Computed values

[GGA-PBEsol] Ta2YScO8 [C2]: harmonic average of the effective mass of holes over crystal directions = 1.984 m_0
[EAM (force field)] Al2Ni [P21/m], +3.38% shear strain between [100] and [010]: strain energy per atom = 2.909 meV per atom, shear stress = 2.051 GPa
[PBE+D3(BJ)] NbIr2BiS8 [Pmn21]: B0 = 47 GPa
[TPSS] NiMg2 [I4/mcm] (remark: doubtful): N(E) within ~0.2 eV of EF = 0.342 states/eV per atom
[PET-OMat-S (machine-learned potential)] Ni2Pd [Immm]: Hill-averaged shear modulus GH = 67.43 GPa, Hill Young's modulus EH = 180.5 GPa, ν_VRH = 0.338, speed of sound (longitudinal, polycrystalline) = 5.258 km s⁻¹, isotropic aggregate VS = 2.599 km s⁻¹, ΘD (elastic) = 375.2 K
[PBE+D3(BJ)] niobium(IV) sulfide [P-3m1]: N(E) within ~0.2 eV of EF = 0.543 states/eV per atom, avg. Fermi velocity vF = 4.814 10⁵ m/s
[DFT-LDA] CuGe2ZrO5 [P3m1]: average volume per atom = 14 Å³/atom
[r²SCAN] hcp palladium: N(E) within ~0.2 eV of EF = 2.288 states/eV per atom, avg. Fermi velocity vF = 2.469 10⁵ m/s